First-principles data

| crystal | case | theory | remark | ¹⁷O C_Q [MHz] | electric field gradient asymmetry parameter |
|---|---|---|---|---|---|
| amorphous InGaZnO$_{4}$ cooled from the melt at 270 K/ps | O atom (bonded to 1 In and 3 Ga; 3.89 Å from the defect) at an O vacancy (charge 0; the missing O was bonded to 1 In and 2 Ga; nearest metals Ga at 1.7 Å, In at 2.0 Å, Ga at 2.1 Å, Ga at 3.0 Å and Zn at 3.3 Å) | r²SCAN | such values missed their lab check; a learned potential made the glass | -2.02 | 0.79 |